[RPBE ΔSCF on r2SCAN+rVV10 geometries] bare Cu(111), surface Cu atom (bonded to 9 Cu, and to Cl of the adsorbate; 0.1 Å above the adsorbate-free surface's top heavy atom; one of 6 alike) beside the adsorbed product of the step SiH2Cl* → SiH2* + Cl* (earlier: SiH2Cl2 dissociates at its bond to Cl), coverage 1.14 per nm² (remark: its lab check passed, but had no case like this; the product may have lower forms): Cu 2p3/2 core-level binding energy relative to EF (calibrated against one experimental peak) = 932.55 eV, ΔBE(Cu 2p3/2) vs. the substrate peak = -0.26 eV